Computed values

- CsPt2Te3 (Pmmn), (102) surface: r2SCAN+rVV10 surface formation energy 0.31 J/m2
- orthorhombic LiZn2BO4 (Pmn2_1, orthorhombic): G0W0 with spin-orbit coupling calculated bandgap energy 5.75 eV